{"formula": "Ti3WIrCu5", "sg": "Amm2", "xc": "BLYP", "D(E) averaged from about 0.2 eV below to about 0.2 eV above EF [states/eV per atom]": 0.869}
{"formula": "Ge4SSe4Sn", "sg": "No. 12", "case": "+1% isotropic strain within the (001) plane", "xc": "PET-OMAD-S (machine-learned potential)", "total energy per atom referenced to zero strain [meV/atom]": 1.358, "mean in-plane normal stress in the tension-positive convention [GPa]": 0.986}
{"formula": "AgAu2", "sg": "No. 71", "case": "-4.5% isotropic strain within the (001) plane", "xc": "PBE", "D(E) averaged from about 0.2 eV below to about 0.2 eV above EF [states/eV per atom]": 0.289}
{"formula": "AuAgGa2", "sg": "Fm-3m", "case": "at 3 GPa", "xc": "PBE", "lattice parameter a [angstrom]": 6.535, "ρ_calc [g/cm³]": 10.57, "average nearest-neighbour interatomic distance [angstrom]": 2.830, "shortest Ag nearest-neighbour distance [angstrom]": 2.830, "distance from silver to the furthest atom in its first coordination sphere [angstrom]": 2.830, "relative volume variation [%]": -3.764}